YIn$_2$Sn (space group P4/mmm), (221) surface by r2SCAN+rVV10 → surface energy 0.86 J/m2
Ti$_2$VO$_4$ (space group Fdd2), (100) surface by r2SCAN → surface energy 1.67 J/m2
Ga$_2$Hf$_5$N$_3$ (space group R-3m), (01-12) surface by r2SCAN → surface energy 1.69 J/m2
K2Sn2O3 (space group I213), (100) surface by r2SCAN+rVV10 → surface energy 0.69 J/m2
CuCrSnSe$_4$ (space group Imma), (011) surface by r2SCAN (remark: may be polar) → surface energy 0.42 J/m2
Mn$_2$FeGa$_3$ (space group P4/mmm), (103) surface by r2SCAN → surface energy 1.12 J/m2
C$_{16}$H$_{12}$N$_2$ClF (space group P-1), (112) surface by r2SCAN+rVV10 → surface energy 0.13 J/m2
Sr$_5$Cu$_2$O$_8$ (space group I4/mmm), (112) surface by r2SCAN → surface energy 1.05 J/m2